PBEsol run on SrSi4O9 (space group No. 188), constrained to the BaSi4O9 lattice finished: shear modulus (Hill average) = 68.76 GPa, Young's modulus (Hill average) = 173.8 GPa, elastic constant C11 = 200.8 GPa, elastic constant C12 = 57.11 GPa, elastic constant C13 = 81.32 GPa
r2SCAN+SOC run on Zr2Ag2Mg3Sn (space group No. 69) (remark: doubtful: it includes the strain energy of another functional's geometry) finished: formation energy = -0.15 eV/atom
r2SCAN run on yttrium oxyorthogermanate (space group No. 15) (remark: doubtful) finished: hole mass (harmonic mean over directions) = 2.214 m_e
LDA run on Hf2Ti2IrCu (space group No. 123) (remark: doubtful: it includes the strain energy of another functional's geometry) finished: formation energy = -0.40 eV/atom
r2SCAN run on Ti5Li3 (space group P4/mmm) finished: elastic constant C33 = 66.70 GPa, elastic constant C44 = 15.86 GPa, Poisson's ratio (Hill average) = 0.385, longitudinal speed of sound in a polycrystal = 4.613 km/s, transverse speed of sound in a polycrystal = 1.998 km/s, elastic Debye temperature = 255.5 K
PET-OMat-S (machine-learned potential) run on W2Fe3As (space group No. 194) finished: shear modulus (Hill average) = 110.0 GPa, Young's modulus (Hill average) = 283.4 GPa, elastic constant C11 = 384.0 GPa, elastic constant C12 = 166.8 GPa, elastic constant C13 = 139.3 GPa, elastic constant C33 = 358.7 GPa
BEEF-vdW run on AgAlTiTe4 (space group No. 82) finished: mean electron effective mass = 0.81 m_e
rVV10 run on C22H15Br2O6P (space group No. 1) finished: shear modulus (Hill average) = 4.59 GPa, Young's modulus (Hill average) = 12.38 GPa, Poisson's ratio (Hill average) = 0.348
MACE-MPA-0 (machine-learned potential) run on Rh4CoNiZn6 (space group No. 139) finished: lowest optical phonon at the zone centre (negative if imaginary) = 78.80 cm⁻¹
RPA@r2SCAN run on Sb2Se2Te (space group No. 160) finished: formation energy = -0.21 eV/atom
PET-OMAD-S (machine-learned potential) run on YGe2 (space group C2/m) finished: volume = 21.2 Å³/atom
rev-vdW-DF2 run on ordered Sn0.8Si0.2C (space group No. 160) finished: formation energy = 1.20 eV/atom